Crystal; Space group; System; Functional; Remark; Surface energy σ [J m⁻²]
HfO2; P42/nmc; (100) surface, 10.8 Å film; PBE; -; 0.9
InGaPSb; P3m1; (11-20) surface, 4.2 Å film; LDA; doubtful: it includes the strain energy of another functional's geometry; 0.4
rutile vanadium(IV) oxide; P4_2/mnm; (100) surface plane, t_film = 9.1 Å; PET-OMAD-S (machine-learned potential); -; 0.7
Ta2Mo3; Fmmm; (010) surface plane, t_film = 9.2 Å; MACE-MPA-0 (machine-learned potential); -; 2.6
ordered Ge0.5Si0.5O2; C222_1; (110) surface plane, t_film = 5.1 Å; SevenNet-l3i5 (machine-learned potential); -; 0.5
CaCdGeP2; P6_3mc; (11-20) surface plane, t_film = 5.9 Å; MACE-MPA-0+D3(BJ) (machine-learned potential); -; 0.8
CoCuAs4; P-1; (110) surface plane, t_film = 11.6 Å; PW91; doubtful: it includes the strain energy of another functional's geometry; 0.4
NaLaNi2O4; Amm2; (010) surface plane, t_film = 3.6 Å; PBE; -; 0.5
ordered Nb0.5Ta0.5Si; Amm2; (010) surface plane, t_film = 8.2 Å; PBE; -; 2.1
9R-zinc monosulfide; -; (11-20) surface plane, t_film = 7.7 Å; RPBE+U; doubtful: it includes the strain energy of another functional's geometry; 0.3
Ga2NP; P3m1; (11-20) surface plane, t_film = 7.0 Å; PBEsol; -; 0.4
LaFeSi; P4/nmm; (100) surface plane, t_film = 4.0 Å; revPBE; doubtful: it includes the strain energy of another functional's geometry; 1.2
ThCr2Si2-type barium iron arsenide; -; (101) surface plane, t_film = 11.4 Å; r²SCAN; doubtful: it includes the strain energy of another functional's geometry; 1.3
chromium(III) vanadate; I4_1md; (110) surface plane, t_film = 6.8 Å; SevenNet-0 (machine-learned potential); -; 0.6
2H-copper indium oxide; -; (11-20) surface plane, t_film = 5.0 Å; SevenNet-l3i5+D3(BJ) (machine-learned potential); -; 1.0
InGaAsBi; R3m; (11-20) surface plane, t_film = 8.8 Å; r²SCAN; doubtful: it includes the strain energy of another functional's geometry; 0.4